DFT results

When LiGaSi2SeS in No. 164 is calculated with r2SCAN+rVV10, the bulk elastic modulus is 45 GPa.
When Rb3P6N11 in No. 213 is calculated with GGA-PBEsol, the bulk elastic modulus is 63 GPa.
We ran r2SCAN+rVV10 on DyHS in P4/nmm and found that its bulk elastic modulus is 98 GPa.
When VB3 in C2/m is calculated with r²SCAN, the bulk elastic modulus is 275 GPa.